First-principles data

LaCo$_{9}$Si$_{4}$ (I4/mcm, no. 140) by r²SCAN => bulk elastic modulus 191 GPa
W$_{4}$B (Cmcm, no. 63), compare: mixture by BEEF-vdW => BEEF-vdW formation energy -0.138 eV per atom, BEEF-vdW ensemble spread in E$_{form}$ 0.053 eV per atom, spread in the energy relative to the mixture of competing phases 5 meV atom⁻¹, ensemble fraction with E < E(competing-phase mixture) 0.00 %
Sc$_{29}$Ta$_{8}$Ag$_{38}$Al$_{5}$ (P4/mmm, no. 123) by r²SCAN => bulk elastic modulus 101 GPa
LaMg$_{2}$GaO$_{5}$ (P$\bar{1}$, no. 2) by r2SCAN+rVV10 => average volume per atom 11.7 Å³ per atom